Computed values

NbNiCu (space group No. 191) by r2SCAN -> plasma frequency ω$_p$ 5.12 eV, Fermi velocity v$_F$ (rms) 4.11 ×10⁵ m/s, resistivity–mean free path product (ρλ) 8.44 ×10⁻¹⁶ Ω m², ħω_p,min 4.86 eV, maximum plasma frequency 5.62 eV, product of bulk resistivity and mean free path (ρ$_{0λ}$) along the optimal axis 7.90 ×10⁻¹⁶ Ω m²
MgZn$_{13}$ (space group No. 226) by r2SCAN -> plasma frequency ω$_p$ 4.76 eV, Fermi velocity v$_F$ (rms) 10.2 ×10⁵ m/s, resistivity–mean free path product (ρλ) 23.3 ×10⁻¹⁶ Ω m²
erbium rhodium boride (ErRh₄B₄) (space group I4₁/acd) by r2SCAN -> plasma frequency ω$_p$ 2.36 eV, Fermi velocity v$_F$ (rms) 2.20 ×10⁵ m/s, resistivity–mean free path product (ρλ) 21.4 ×10⁻¹⁶ Ω m², ħω_p,min 2.24 eV, maximum plasma frequency 2.42 eV, product of bulk resistivity and mean free path (ρ$_{0λ}$) along the optimal axis 21.1 ×10⁻¹⁶ Ω m²
AuIn$_7$ (space group No. 225) by r2SCAN -> plasma frequency ω$_p$ 8.60 eV, Fermi velocity v$_F$ (rms) 13.3 ×10⁵ m/s, resistivity–mean free path product (ρλ) 9.16 ×10⁻¹⁶ Ω m²
Mg$_3$Rh$_2$Si (space group No. 227) by r2SCAN -> plasma frequency ω$_p$ 2.55 eV, Fermi velocity v$_F$ (rms) 3.14 ×10⁵ m/s, resistivity–mean free path product (ρλ) 26.3 ×10⁻¹⁶ Ω m²
Ca$_2$MnRh$_4$As$_3$ (space group No. 115) by r2SCAN -> plasma frequency ω$_p$ 2.31 eV, Fermi velocity v$_F$ (rms) 2.88 ×10⁵ m/s, resistivity–mean free path product (ρλ) 29.5 ×10⁻¹⁶ Ω m², ħω_p,min 1.41 eV, maximum plasma frequency 2.65 eV, product of bulk resistivity and mean free path (ρ$_{0λ}$) along the optimal axis 22.6 ×10⁻¹⁶ Ω m²
Sc$_2$ZnGa$_3$ (space group No. 69) by r2SCAN -> plasma frequency ω$_p$ 4.36 eV, Fermi velocity v$_F$ (rms) 5.45 ×10⁵ m/s, resistivity–mean free path product (ρλ) 15.0 ×10⁻¹⁶ Ω m², ħω_p,min 4.26 eV, maximum plasma frequency 4.45 eV, product of bulk resistivity and mean free path (ρ$_{0λ}$) along the optimal axis 14.7 ×10⁻¹⁶ Ω m²
SrPtSi (space group P213) by r2SCAN -> plasma frequency ω$_p$ 2.83 eV, Fermi velocity v$_F$ (rms) 6.41 ×10⁵ m/s, resistivity–mean free path product (ρλ) 39.7 ×10⁻¹⁶ Ω m²